First-principles data

Crystal & Symmetry & Case & Theory & E$_{form}$ [eV per atom] \\
\hline
Ga1 Li1 Si1 Te4 & No. 82 & - & r2SCAN & -0.46 \\
B1 Mg1 O4 Sb1 & No. 62 & - & HSE06 & -2.15 \\
Ge2 Mg2 O7 Sr1 & No. 15 & no spin & r2SCAN & -2.50 \\
VNCl4 & P-1 & - & r²SCAN+D4 & -0.92 \\